DFT results

hybrid DFT (HSE06) gives a neutral Se vacancy defect (next to 3 Bi and 2 Sb) in a sheet of Bi₂Sb₂S₃Se₃ (30-atom supercell, elemental reference states) a formation energy of 1.29 eV.
hybrid DFT (HSE06) predicts that a neutral Ti antisite on the Sb site in Ti₄N₂PSb (No. 187) (32-atom supercell, elemental reference states) (remark: doubtful: it includes the strain energy of another functional's geometry) has a formation energy of 0.47 eV.
DFT (PBEsol) predicts that a neutral In antisite on the Sc site in ScInN₂ (No. 115) (32-atom supercell, elemental reference states) has a formation energy of 3.46 eV.
DFT (r2SCAN) gives a neutral Hf-on-Zn antisite (site 3 of 4) in HfZr2NbZn8 (Cm) (36-atom cell, from the pure elements) a formation energy of 0.86 eV.
optB86b-vdW gives neutral interstitial C in Mg₁₂In₃Bi (No. 123) (32-atom supercell, elemental reference states) (remark: doubtful: it includes the strain energy of another functional's geometry) a formation energy of 0.35 eV.
rMS-RPBEl gives a neutral Ga antisite on the Nb site in Nb₂Zn₃Ga (No. 166) (24-atom supercell, elemental reference states) (remark: doubtful: it includes the strain energy of another functional's geometry) a formation energy of 1.76 eV.
DFT-LDA predicts that a neutral C antisite on the I site in Ba₂CN₂I₂ (No. 12) (28-atom supercell, elemental reference states) (remark: doubtful: it includes the strain energy of another functional's geometry) has a formation energy of 8.72 eV.
DFT (PBEsol) gives a neutral Nb antisite on the Ir site in Ti₃Nb₃Ir₂ (No. 155) (32-atom supercell, elemental reference states) a formation energy of 2.66 eV.
DFT-LDA predicts that a neutral O interstitial in NaScBi₂O₆ (No. 146) (30-atom supercell, elemental reference states) (remark: doubtful: it includes the strain energy of another functional's geometry) has a formation energy of 0.24 eV.
SevenNet-l3i5 (machine-learned potential) gives a neutral Si antisite on the Ni site in SrNi₂Si₂N (No. 139) (30-atom supercell, elemental reference states) a formation energy of 0.83 eV.
OFR2 predicts that a neutral In antisite on the Sb site (site 3 of 3) in In₂Ga₂PSb₃ (No. 156) (32-atom supercell, elemental reference states) (remark: doubtful: it includes the strain energy of another functional's geometry) has a formation energy of 1.07 eV.
hybrid DFT (HSE06) predicts that a neutral In antisite on the Cd site in CdIn₂Se₄ (No. 121) (28-atom supercell, elemental reference states) (remark: doubtful: it includes the strain energy of another functional's geometry) has a formation energy of 1.13 eV.